a single W adatom on two layers of pseudomorphic Rh on Ru(0001) by RPBE (remark: the same calculation in r2SCAN+rVV10 missed its lab check on metal adatoms; the added element's arrangement is assumed) -> atomic adsorption energy with respect to the isolated atom (negative means binding) -6.323 eV
interstitial Ge near the interface of HfO2/SiO2 on Si0.75Ge0.25(001) strained to Si, 7.0 Å into the Si0.75Ge0.25 from interface 4, the lower (001) face of Si0.75Ge0.25 against SiO2, bonded to 2 Ge + 4 Si at charge +2, bonded to 3 Si at charge -2 by HSE (remark: one site in one model; not converged with the cell's size; this method missed its lab check) -> Hubbard U of the defect level, U_eff, with q = -1 as the middle charge state 0.24 eV
Q³ α-cristobalite SiO2(101) surface (4.9 SiOH nm⁻²), band of the Si-H stretch of SiH2 bonded to N and O (2 modes per cell) at the reacting site after the step O-SiMe3* + SiH2(NEt2)2 → O-SiH2(NEt2)* + SiMe3(NEt2) (earlier: SiMe3(NMe2) binds at O-H and loses NMe2 as HNMe2), 1.6 nm² cell by GGA-PBEsol (remark: such values missed their lab check in r2SCAN+rVV10; the product may have lower forms) -> intensity-weighted band center in the harmonic approximation 2158 1/cm
(110)-oriented tungsten with 7.1 × 10¹⁴ fluorine atoms/cm² added to its bare surface, recoil ejection of WF2 from the surface, kick along the outward normal to the group WF2 as a whole with ligands that it shared with its neighbours, which has 10 W-W and 3 F-W bonds to the surface and whose W lies 1.55 Å below the highest atom, 0.85 nm² cell at 0 K, one trajectory after a recoil of 12.25 eV by r²SCAN molecular dynamics -> sum of the sphere-projected local magnetic moments on the WF2 at 184.49 fs 3.42 μ_B, sum of the sphere-projected local magnetic moments on the WF2 at 236.79 fs 3.33 μ_B, sum of the sphere-projected local magnetic moments on the WF2 at 302.17 fs 3.29 μ_B
wurtzite gallium mononitride [P6_3mc, #186], calcium-aluminum pair (CaGa–AlGa), charge +1, spin 1, about C1 symmetry, nucleus: Ca with 4 N at 2.19 to 2.27 Å, part of the defect, 2.27 Å from the atom with the most spin by r²SCAN on HSE06 geometries -> spin density integrated over the atom's Voronoi cell 0.069 electrons
NbSi2 (niobium disilicide) [P6_222, #180], vacancy-mediated silver diffusion, on Nb's site, paired with a vacancy of Nb by PBEsol on r²SCAN geometries (remark: not checked against measurements; an upper bound; activation energies built on it missed their lab check) -> migration energy for three-dimensional diffusion 4.81 eV, energy of the highest solute–vacancy exchange transition state above the lowest-energy solute–vacancy pair 3.53 eV
the transition state of the gas-phase protolysis Si(OCH3)(OH)3 + H2O → Si(OH)4 + CH3OH, singlet path by ωB97X-D3(BJ) -> magnitude of ν_imag 860 1/cm, q_Hirshfeld (first reactant fragment) -0.02 e
TiN(001)/a-HfO2/TiN(001) MIM structure, O atom (bonded to 3 Hf at 2.04 to 2.28 Å; 3.4 Å from the defect's centre; 5.2 Å into the amorphous HfO2 from the electrode's outer plane) at N on O's site (2.4 Å into the amorphous HfO2 from the electrode's outer plane) in a stack by r²SCAN ΔSCF (remark: atoms' shifts narrowly missed their lab check; one small model of the interface; the stack has a lower, rebuilt form; includes a wider rearrangement of the stack; the shift's zero is unsure by a few tenths of an eV) -> ΔBE(O 1s) vs. the defect-free a-HfO2 average at 3–5.5 Å from the metal -0.12 eV